DFT results

the Cu2Au8Mn (110) surface (space group C2/m) (7.7 Å thin film) was studied in DFT-r2SCAN, where its magnetic moment per atom equals 0.42 μB/atom.

A copper-for-magnesium substitution (Cu(Mg)) in PdPtZrMg (space group F-43m) (site fraction 1/8) was studied in DFT-HSE06, where its energy of substitution equals 0.93 eV.

AlInAuCuTe4 (space group I-4) was studied in DFT-r2SCAN, where its theoretical electronic band gap equals 0.31 eV.

the Zn2Rh2Ba (100) surface (space group I4/mmm) (6.7 Å thin film) was studied in PET-OMat-S (machine-learned potential), where its E_surf equals 0.94 J/m2.

Within vdW-DF2, a cadmium-for-molybdenum substitution (Cd(Mo)) (site 2 of 2) in Mo2Zn3O9 (space group P2_1/m) (site fraction 1/4) is found to have a net μ_spin per cell of 0.001 μ_B and a highest spin moment of any atom of 0.680 μ_B.

Within DFT-PBEsol, the (001) surface of InSn2 (space group I4/mmm) (22.1 Å film) is found to have a theoretical electronic band gap of 0.00 eV.

Within DFT-r2SCAN, Ge substituting for In in La2Sc2In2O (space group I4/mmm) (1 in 10) is found to have a N(E) within ~0.4 eV of EF of 0.653 states/eV per atom.

A neutral thallium antisite on the cesium site (Tl(Cs)) in MnTlCs2Cl6 (space group Fm-3m) (40-site supercell) was studied in DFT-r2SCAN, where its average outward displacement of the defect's nearest neighbors equals -0.052 angstrom and its largest displacement of a host atom equals 0.054 angstrom.

Co2IrW (space group Cmcm) was studied in DFT-HSE06, where its N(E) within ~0.2 eV of EF equals 0.341 states/eV per atom, its spin polarization ratio near the Fermi energy equals -13.90 % and its highest spin moment of any atom equals 1.593 μ_B.

Within DFT-PBEsol, Mo2BaF8 (space group Immm) (remark: not the ground state) is found to have a heat of formation of -2.59 eV atom⁻¹.

Within DFT-HSE06, CaSrO4 (space group C2/m) is found to have a theoretical electronic band gap of 4.26 eV.

V4GaC3 (space group P63/mmc) was studied in DFT-PBEsol, where its N(E) within ~0.4 eV of EF equals 0.405 states/eV per atom.